shorted metal-ferroelectric-metal structure of Pca2_1 HfO$_2$(001) with Mo(110) as top and bottom electrodes, 8 cation planes thick, bcc Mo strained to fit the film, abrupt single-domain model, polarization counted from cubic fluorite, with 1/2 O added and 1/2 H added for each outermost cation at its top interface, polarized toward the top interface, at the interface that the polarization points toward / r²SCAN+rVV10 (remark: not checked against measurements) / areal density of contacts from the film's H to the electrode's Mo 6.4 per nm² / shortest length of contacts from the film's H to the electrode's Mo 1.78 Å / mean length of contacts from the film's H to the electrode's Mo 1.95 Å / areal density of contacts from the film's O to the electrode's Mo 21.7 per nm² / shortest length of contacts from the film's O to the electrode's Mo 2.09 Å / mean length of contacts from the film's O to the electrode's Mo 2.22 Å